InSb (space group Cmcm), +2% biaxial strain in the (100) plane, other dimensions held / hybrid DFT (HSE06) / calculated E_gap 0.00 eV; vs experiment: unstrained InSb (cubic, F-43m): band gap = 0.18 eV (300 K)
Al₅Cu₄Ru (space group C2/m) / DFT (r2SCAN) / formation energy per atom -0.28 eV/atom
KFeO6Cl (space group P312), at 5 GPa / DFT (r2SCAN) / atomic volume 11.9 Å^3/atom
SnZrSe₄ (space group Imm2) / optPBE-vdW / calculated E_gap 0.33 eV
GaSF (space group P3m1), at 0.5 GPa / HSE06+D3 (remark: doubtful: two programs disagree under rVV10) / shortest bond length from Ga to its first coordination sphere 1.759 Å / largest Ga–ligand distance in the first coordination shell 1.759 Å
Mg₃S₂Te (space group P3̄m1), [112̄0] axis strained by -3%, remaining dimensions unchanged / hybrid DFT (HSE06) / nearest-neighbor distance averaged over all atoms 2.665 Å / shortest bond length from Mg to its first coordination sphere 2.609 Å / largest Mg–ligand distance in the first coordination shell 2.852 Å
Pd₄NiIr (space group Amm2), +1.5% (001) biaxial strain / DFT (PBEsol) / atomic volume 14.1 Å^3/atom
Mg₄CaBaP₄ (space group Cmme) / DFT (r2SCAN) / calculated smallest valence-to-conduction band gap at the same k-point 1.281 eV
Co₅Ta₃ (space group Cmmm), uniaxial strain ∥ [010]: -1.2% / DFT (r2SCAN) / atomic volume 12.9 Å^3/atom
Pt₄UB (space group P6/mmm) / DFT (PBEsol) / theoretical density 18.00 g/cm³ / nearest-neighbor distance averaged over all atoms 2.434 Å / unit-cell parameter a 5.348 Å / unit-cell parameter c 7.666 Å / mean first-shell distance at the Pt site 2.471 Å
CoV₃Hf₂ (space group R3̄m), at 10 GPa / DFT (r2SCAN) / density of states within about 0.2 eV of the Fermi energy 0.655 states/eV per atom
Pb2SiS4 (space group Ama2) / DFT (r2SCAN) / CBM effective mass 0.95 mₑ
Cs2AgSnBr5Cl (space group I4mm) / DFT (PBEsol) / calculated E_gap 0.00 eV
MnY₂Mg₂S₆ (space group C2/m) / DFT (PBEsol) / magnetic moment per atom 0.45 μ_B/atom
SiTa (space group I-4m2) / DFT (PBEsol) / formation energy per atom 0.11 eV/atom
Bi₂PrZn₃ (space group P3̄m1), +1.2% (0001) biaxial strain / DFT (r2SCAN) / density of states within about 0.2 eV of the Fermi energy 0.841 states/eV per atom / spin polarization P close to the Fermi level 67.08 % / largest atomic spin magnetic moment 2.128 μ_B